O vacancy near the interface of HfO2/SiO2 on Si(001), 1.1 Å into the amorphous HfO2 from interface 2, the first interface of SiO2 with HfO2, total charge 0, reaction: the O vacancy + H2 → 2 H on its cations
functional: RPBE
remark: one path at one site in one model; the start was held apart, and is no minimum; the H2 is bound to the site; a doubtful saddle; no saddle lies above both ends; not checked against measurements
forward barrier: 0.00 eV

oxygen-deficient ferroelectric o-phase HfO2 (Pca2_1), uncompensated, O-site vacancy fraction 1.56%, stress-free, Hf32O63 cell, single domain, axis 1 the long one and 3 along the polarization as counted from fluorite
functional: GGA-PBEsol
remark: not checked against measurements
piezoelectric constant d33: -2.6 pm/V
piezoelectric constant d31: -2.2 pm/V
piezoelectric constant d32: -1.8 pm/V
piezoelectric constant d15: -2.3 pm/V
piezoelectric constant d24: 7.5 pm/V
piezoelectric constant d33,f of a clamped film (along c): -3.88 pm/V